With r²SCAN+rVV10, we obtain for Sr2MnHfSe5 (space group Cmc21) an rms displacement u_rms of Hf along [100] at T = 298 K of 0.096 angstrom, an rms vibrational amplitude of Hf in the b direction at 298 K of 0.100 angstrom, a r.m.s. amplitude of thermal vibration of Hf along the c-axis at T = 298 K of 0.111 angstrom, an rms displacement u_rms of Se along [100] at T = 298 K of 0.099 angstrom, an rms vibrational amplitude of Se in the b direction at 298 K of 0.104 angstrom and a r.m.s. amplitude of thermal vibration of Se along the c-axis at T = 298 K of 0.111 angstrom.